Calculated properties

clean W(110), reaction Mo(CO)6 → Mo(CO)5* + CO* at a full inhibitor layer of hexafluoroacetylacetone (enol) (bound by Hhfac → C5HO2F6* + ½ H2; 2.0 per nm²), 1.48 nm² slab cell, gas phase at 10 Pa by transition-state theory on optB88-vdW//r²SCAN+rVV10 (remark: not checked against measurements; from a constrained structure, not a true saddle; the inhibitors move aside, over an unknown barrier; the top may be a constrained point on the way into the layer; with estimated vibrations) -> Arrhenius activation energy of the reaction from the adsorbed state (250 °C) 1.00 eV, log10 of the rate constant of the reaction from the adsorbed state in s⁻¹ (250 °C) 3.8, log10 of the reverse rate constant in s⁻¹ (250 °C) 5.9, log10 of the forward rate per site in s⁻¹, ignoring the reverse reaction (250 °C) -3.5
amorphous InGaZnO4, O atom (neighbours Ga at 1.94 Å (which has 3 O), Zn at 1.94 Å (5 O), In at 2.18 Å (6 O), In at 2.20 Å (6 O); 3.75 Å from the defect) at an O vacancy holding one H (charge -1; as H on metal; the missing O was bonded to 1 In, 2 Ga and 1 Zn; nearest metals Ga at 2.0 Å, Zn at 2.0 Å, Ga at 2.2 Å, In at 2.4 Å and Zn at 3.3 Å) by HSE06 ΔSCF on r²SCAN geometries (remark: not checked against measurements; a learned potential made the glass; it may ionize in a larger cell; metals trap two of the electrons, and in HSE06 such forms are almost never as stable as charge +1; without the cell's charged background, about 0.2 eV higher per unit of positive charge) -> core-level O 1s binding-energy shift (relative to its element's mean in the defect-free film) -0.40 eV
gas-phase dissociative ionization e⁻ + AsH2(SiMe3) → AsH(SiMe3)⁺ (rearranged) + H + 2 e⁻ by CCSD(T)//ωB97X-D3(BJ) (remark: not checked against measurements) -> thermochemical threshold energy at 0 K 10.61 eV
amorphous ternary oxide containing indium and gallium in a mole ratio of 2 to 1, In atom (bonded to 6 O; to 7 O without the defect; 3.93 Å from the defect) at interstitial H (charge +1; as a hydroxyl; nearest metals Ga at 2.5 Å, Ga at 2.6 Å, Ga at 2.6 Å, In at 2.8 Å and In at 2.9 Å) by HSE06 on r²SCAN geometries (remark: such values missed their lab check, which had only other elements; a learned potential made the glass) -> quadrupole coupling C_Q of ¹¹⁵In -154 MHz